Simulation summary

Compound  Space group  Case  Method  Remark  Density of electronic states g(E) within roughly 0.4 eV on either side of the Fermi level [states/eV per atom]
orthorhombic CaMgAg6  Pmm2  -  r²SCAN  -  0.307
rhombohedral CoPdNi2Te6  R3  copper replacing nickel (Cu_Ni) (next to 1 Pd and 6 Te), 1 in 6  r²SCAN  doubtful: it relaxed to a cell whose proportions differ from the given one's by over 8%  0.583